Calculations on bismuth triazide (space group P1̄, #2) with r2SCAN meta-GGA yield a formation energy from the elements of 0.6 eV atom⁻¹.
With r2SCAN meta-GGA, we obtain for Nb₃B₂ (space group P4/mbm, #127) a formation energy from the elements of -0.7 eV atom⁻¹.
Calculations on Ni₅ZrO₁₀B₂ (space group Pnma, #62) with r²SCANh yield a formation energy from the elements of -2.2 eV atom⁻¹.
With r²SCANh, we obtain for Ga₁₆Mg₈Si₇CAs₃₂ (space group I4̄2m, #121) a formation energy from the elements of -0.4 eV atom⁻¹.
With r2SCAN meta-GGA, we obtain for YLi₄As₂ (space group R3̄m, #166) a formation energy from the elements of -1.0 eV atom⁻¹.
With r2SCAN meta-GGA, we obtain for Cd₂Ag₃Rb (space group Cmcm, #63) a formation energy from the elements of 0.0 eV atom⁻¹.
Calculations on K₂CaSe₂O₆ (space group R3̄m, #166) with r²SCAN+rVV10 yield a formation energy from the elements of -1.9 eV atom⁻¹.
Calculations on MoLaO₄ (space group I4₁/a, #88) with DFT (PBEsol) yield a formation energy from the elements of -2.7 eV atom⁻¹.
Calculations on Zn₃Ir₄Si (space group I4/mmm, #139) with r2SCAN meta-GGA yield a formation energy from the elements of -0.4 eV atom⁻¹.
Calculations on Co2As2O5 (space group Pccn) with r²SCAN+U yield a formation energy from the elements of -1.2 eV atom⁻¹.
Calculations on Ga₈Zn₁₅CdO₁₆N₈ (space group P1, #1) with B3LYP yield a formation energy from the elements of -1.2 eV atom⁻¹.
With r2SCAN meta-GGA, we obtain for CoTa₈Ti₇C₁₆ (space group P1̄, #2) a formation energy from the elements of -0.7 eV atom⁻¹.
With r2SCAN meta-GGA, we obtain for α-strontium uranate a formation energy from the elements of -3.5 eV atom⁻¹. Measurements on SrUO4 (R-3m) find a formation enthalpy of -1989.6 kJ/mol, or -3.4368 eV/atom (α, 298.15 K, solution calorimetry).
With r²SCAN+rVV10, we obtain for Cd₃Te₂S (space group Imm2, #44) a formation energy from the elements of -0.6 eV atom⁻¹.
With r²SCAN+rVV10, we obtain for antimony oxysulfide (space group P4/nmm, #129) a formation energy from the elements of -0.6 eV atom⁻¹.
With r2SCAN meta-GGA, we obtain for Mo₄Sr₇O₁₉ (space group C2/m, #12) a formation energy from the elements of -2.8 eV atom⁻¹.